[rev-vdW-DF2] LaYMn2Rh2P4 [C222] (remark: doubtful: it includes the strain energy of another functional's geometry): ΔH_f = -1.02 eV per atom